tetragonal MgBeSn2As4 (space group I-4) / r2SCAN and r2SCAN+rVV10 (remark: signs depend on the cell's orientation) / lattice contribution to the linear electro-optic coefficient r63 0.46 pm/V / lattice contribution to the linear electro-optic coefficient r41 0.83 pm/V / lattice contribution to the linear electro-optic coefficient r51 -0.01 pm/V / lattice contribution to the linear electro-optic coefficient r13 0.07 pm/V
monoclinic CdBeSe2 (space group Cm) / r²SCAN / elastic tensor component C46 7.3 GPa
rhombohedral Ba2Pt3O8 (space group R-3m), at 300 K / r²SCAN / median free path of the heat carriers 59 nm / median heat-carrier speed 2.3 km s⁻¹ / τ_median of heat-conducting phonons 23 ps
monoclinic La2Bi4O9 (space group C2) / r²SCAN (remark: signs depend on the cell's orientation) / EO coefficient r41 -0.91 pm/V / EO coefficient r52 -0.68 pm/V
monoclinic Sr2GeS8O28 (space group P2_1/c) / r²SCAN / Fröhlich coupling constant α for electrons 8.39 / average longitudinal optical (LO) phonon energy 49 meV
tetragonal AgMg2InS4 (space group I-42m), at 300 K / r²SCAN / κL ∥ a (within one 100 nm grain) 2.4 W/m·K / grain-interior phonon thermal conductivity parallel to b at 100 nm grain size 2.4 W/m·K / κL ∥ c (within one 100 nm grain) 1.3 W/m·K
BaMn(CO3)F2 (space group P63/m) / r2SCAN+U (remark: without LO-TO splitting) / highest optical phonon frequency at Γ 1464 cm^-1
trigonal AgNiInF6 (space group P-31c), at 300 K / r2SCAN+U / frequency below which phonons contribute 50% of κL 40 cm^-1 / frequency below which phonons contribute 90% of κL 167 cm^-1